According to optB86b-vdW on r2SCAN geometries, Zn migration by the interstitial mechanism in MoSi2 (I4/mmm) (remark: not checked against measurements; may not be converged with the cell's size) has a solution energy at the highest saddle point, relative to bulk Zn of 6.82 eV.

At the DFT (r2SCAN) level, Si$_\text{i}$ diffusion in Nb (columbium) (Im$\bar{3}$m, cubic) (remark: not checked against measurements) shows a solution energy at the highest saddle point, relative to bulk Si of 1.60 eV.

At the RPBE on r2SCAN geometries level, W$_\text{i}$ diffusion in TiB$_{2}$ (titanium diboride) (P6/mmm, hexagonal) (remark: not checked against measurements; may not be converged with the cell's size) shows a solution energy at the highest saddle point, relative to bulk W of 14.29 eV.

At the RPBE on r2SCAN geometries level, Ni$_\text{i}$ diffusion in Ta (elemental tantalum) (Im$\bar{3}$m, cubic) (remark: not checked against measurements) shows a solution energy at the highest saddle point, relative to bulk Ni of 2.49 eV.

According to DFT (r2SCAN), Cu$_\text{i}$ diffusion in W (wolfram) (Pm$\bar{3}$n, cubic) (remark: not checked against measurements) has a solution energy at the highest saddle point, relative to bulk Cu of 6.56 eV.